Calculated properties

formula & case & theory & remark & result \\
\hline
Mo(CO)$_{2}$(ads) → Mo(CO)(ads) + CO(ads) on N-covered Mo(110), initial N coverage 10.7 atoms nm⁻² & 1.12 nm² cell & harmonic transition-state theory on r²SCAN+rVV10//rev-vdW-DF2 & the same calculation in rev-vdW-DF2 missed its lab check on clean surfaces' barriers; the surface itself rearranges; the layer has a lower arrangement that the search missed; the barrier may be too high, as the path starts above the reactants' lowest state; the layer rearranges into a higher form than its reference, and a lower one may exist & log10(k$_{f}$/s⁻¹) at 200 °C -6.9; log10(k$_{f}$/s⁻¹) at 300 °C -3.5; log10(k$_{f}$/s⁻¹) at 400 °C -1.1; log₁₀(k_−1/s⁻¹), reverse step, per site with θ = 1 for each reacting adsorbate, T = 300 °C -6.6 \\
cyclo[C(CH(CH$_{3}$)$_{2}$)CH$_{2}$CH$_{2}$CH(CH$_{3}$)CHCH](ads) → cyclo[C(CH(CH$_{3}$)$_{2}$)CH$_{2}$CH$_{2}$C(CH$_{3}$)CHCH](ads) + H(ads) on Ru(0001) & - & harmonic transition-state theory on r²SCAN+rVV10//rev-vdW-DF2 & the same calculation in rev-vdW-DF2 missed its lab check on barriers & log10(k$_{f}$/s⁻¹) at 200 °C 7.6; log10(k$_{f}$/s⁻¹) at 300 °C 8.7; log10(k$_{f}$/s⁻¹) at 400 °C 9.4; log₁₀(k_−1/s⁻¹), reverse step, per site with θ = 1 for each reacting adsorbate, T = 300 °C 5.6 \\
decomposition of adsorbed Al(CH$_{3}$)$_{2}$F to adsorbed Al(CH$_{3}$)F and adsorbed CH$_{3}$ on the Rh(111) surface & - & harmonic transition-state theory on RPBE//rev-vdW-DF2 & - & log10(k$_{f}$/s⁻¹) at 200 °C 11.8; log10(k$_{f}$/s⁻¹) at 300 °C 11.9; log10(k$_{f}$/s⁻¹) at 400 °C 11.9; log₁₀(k_−1/s⁻¹), reverse step, per site with θ = 1 for each reacting adsorbate, T = 300 °C 10.9; log10 of the probability of reaction per surface impingement from the gas at 300 °C -0.3 \\